DFT results

crystal	method	remark	energy of the quartet relative to the doublet [kJ/mol]
gaseous Rh(CH3O)F5	PBE0-D3(BJ)//ωB97X-D3(BJ)	spin-contaminated; a ground state's spin is unsure	-4.7